Ni3Ge in I4/mmm by GGA-PBEsol => volume 11.0 Å³ per atom
Pt3In8Ga in Pm-3m, neutral Pt vacancy, 24-atom cell by GGA-PBEsol => density of states within about 0.4 eV of the Fermi level 0.355 states/eV per atom